Formula, System, Theory, Remark, Electron affinity χ [eV]
Ge1 Hg1 Se2, 2D slab, PBE, doubtful, 5.3
Hf2Zr3S10, "sheet, -1.2% biaxial strain in its plane", PBE, -, 5.3
HAlO2, "sheet, +2.4% uniaxial strain in its plane, at right angles to a shortest lattice vector", HSEsol, "doubtful: the run may have ended in a false, metastable or unconverged electronic or spin state", 1.2
ordered W₀.₅Mo₀.₅O₃, "2D slab, +1.5% uniaxial strain along the shortest lattice vector, other dimensions fixed", rev-vdW-DF2, doubtful, 7.3
ordered Zn₀.₅Hg₀.₅Br₂, 2D slab, PBEsol, -, 4.7
Bi2 Ge1 Te4, 2D slab, PBEsol, doubtful, 4.4
molybdenum disulphide (MoS₂), 2D slab, LAK, -, 4.2
Bi2 Sb4 Se3 Te6, "2D slab, +4% in-plane biaxial strain", PBE, -, 5.0
Hf2 S2 Se4 Zr1, 2D slab, r2SCAN, doubtful, 5.0
Mo1 S2 Se6 W3, "2D slab, +1% in-plane biaxial strain", PBEsol, doubtful, 4.0
vanadium disulfide (VS₂), "2D slab, at the lattice parameters of TaS₂", PBE, -, 5.9
In8 S1 Se5 Te2, 2D slab, LAK, -, 3.8
antimony triselenide (Sb₂Se₃), "2D slab, -2% in-plane biaxial strain", PBE, -, 4.3
Sn3GeSSe7, "sheet, +2% biaxial strain in its plane", PBE, doubtful, 5.6
Ga4 In2 S3 Se3, "2D slab, +6% uniaxial strain along the shortest lattice vector", r²SCAN+D3(BJ), doubtful, 4.3
Pt2 Sn1 Te6, 2D slab, PBEsol, -, 4.4
Hf1 S1 Se1, "2D slab, +2.4% in-plane biaxial strain", LDA, -, 5.3
As4 Br1 Cl1 I2 Se4, "2D slab, +0.75% uniaxial strain along the shortest lattice vector", PBEsol, "doubtful: the k-points may have missed a band edge, or a crossing of bands", 4.2
WSSe, sheet, r2SCAN, doubtful, 3.3
cuprous bromide (CuBr), 2D slab, HSE06, -, 3.2
GeTe, "sheet, +1% biaxial strain in its plane", r2SCAN, -, 3.4
Ga1 In5 Se4 Te2, "2D slab, +3% in-plane biaxial strain", revPBE, doubtful, 4.4
palladium ditelluride (PdTe₂), "2D slab, +2% in-plane biaxial strain", r2SCAN, -, 4.0
calcium chloride (CaCl₂), "2D slab, -3% in-plane uniaxial strain perpendicular to the shortest lattice vector", PBEsol, -, 2.5